| crystal | symmetry | case | functional | result |
|---|---|---|---|---|
| Cd2HgS3 | P3m1 | - | PET-OMAD-S (machine-learned potential) | isotropic average of the lattice thermal conductivity tensor at room temperature 2.414 W/m·K; κ_ph(300 K) perpendicular to the c axis 2.877 W/m·K; κ_ph ∥ c at room temperature 1.488 W/m·K; orientation-averaged phonon thermal conductivity at room temperature for isotopically pure material 2.458 W/m·K |
| PtNi5 | Cmmm | using the CoNi5 cell parameters | PBEsol+DMFT | largest long-lived d-shell local moment in the paramagnetic state 0.282 Bohr magnetons; maximum short-time (τ = 0) d-shell moment 1.039 Bohr magnetons; quasiparticle mass renormalization 1.898 |
| LuTaSe4 | P2/c | uniaxial strain ∥ [010]: -1% | PET-OMat-S (machine-learned potential) | softest optical mode frequency at q = 0 (negative if unstable) 43.90 cm⁻¹ |
| SrAg5 | F-43m | - | PBEsol | softest optical mode frequency at q = 0 (negative if unstable) 51.68 cm⁻¹ |
| CsAuO2 | C2/m | - | optB86b-vdW | ΔH_f -0.86 eV atom⁻¹ |
| ditantalum silicide | I4/mcm | - | PET-OMAD-S (machine-learned potential) | volume per atom 15.8 Å³ per atom |
| Ti2Rh | I4/mmm | under biaxial strain of -1% in the (100) plane | HSE06 | volume per atom 14.9 Å³ per atom |
| K2GaH5 | P4/mmm | - | r2SCAN | volume per atom 15.3 Å³ per atom |